Simulation summary

Q: What does GGA-PBEsol give for a S_Cl center in Sr₂CuO₂Cl₂ in I4/mmm, tetragonal (1 in 10)?
A: The density of states N(E) averaged over approximately E_F ± 0.4 eV is 0.165 states/eV per atom.

Task: estimate the SevenNet-0 (machine-learned potential) result for MgTi₂Ga₂(100) in P4/mbm, tetragonal (10.4 Å film).
Answer: E_surf 1.58 J m-2

Q: What does DFT-LDA give for a neutral Si-on-Ge antisite (site 2 of 2) in SnSiGe2 in Pmc21 (32-atom cell, from the pure elements) (remark: doubtful: it includes the strain energy of another functional's geometry)?
A: The E_f is 0.15 eV.

Q: What does v2-sregTM give for the (110) surface of Sc4ZrRu5 in P4/mmm (6.8 Å film)?
A: The work function Φ is 4.39 eV.

Task: estimate the r²SCAN+SOC result for Pt₃AuZn₂ in P4/mmm, tetragonal.
Answer: ΔE_f -0.39 eV atom⁻¹

Q: What does HSE give for a Sb_Si center in La₃CuAl₃Si₂ in P31m, trigonal (1 in 6)?
A: The substitution energy is -0.64 eV.

Q: What does SG4 give for an In_Ag center (site 1 of 2) in TiAg₃Zn₁₂ in P4/mmm, tetragonal (1 in 6) (remark: doubtful: it includes the strain energy of another functional's geometry)?
A: The substitution energy is 0.90 eV.

As measured, Cu2SnTe3 (phase not stated) has a formation enthalpy of -118.7 kJ/mol (298 K, EMF).
Q: What does SevenNet-0 (machine-learned potential) give for Cu₂SnTe₃ in Cc, monoclinic?
A: The ΔE_f is -0.17 eV atom⁻¹.

Task: estimate the HSE result for Co₂SnGe(010) in P2₁/c, monoclinic (9.4 Å film).
Answer: work function Φ 4.29 eV

Q: What does BEEF-vdW give for RbCaCl₃(112̄0) in R3c, rhombohedral (11.3 Å film) (remark: doubtful: it includes the strain energy of another functional's geometry)?
A: The E_surf is 0.32 J m-2.

Q: What does WC give for a Ge_Ga center (12-fold site) in HfIrGa₅ in P4/mmm, tetragonal (20% Ge)?
A: The density of states N(E) averaged over approximately E_F ± 0.4 eV is 0.352 states/eV per atom.

Q: What does HSE06+D3(BJ) give for a neutral Cuᵢ center in BaSe₂O₅ in C2/c, monoclinic (32-atom cell, from the pure elements) (remark: doubtful: it includes the strain energy of another functional's geometry)?
A: The E_f is 1.47 eV.